wurtzite aluminium nitride (space group P6$_{3}$mc), ($\mathrm{Y_{Al}}$–$\mathrm{V_{Al}}$) defect complex, net spin 2 μB at charge +1 and 3 μB at charge 0, in a metastable form at charge 0 by DD-r2SCAN (remark: the same atoms are lower as another defect; a lower electronic state was found; such barriers missed their lab check, and real ones can be far lower) => Marcus barrier height for electron trapping at the defect with charge +1 0.50 eV, Marcus hole-capture barrier, q = 0 1.25 eV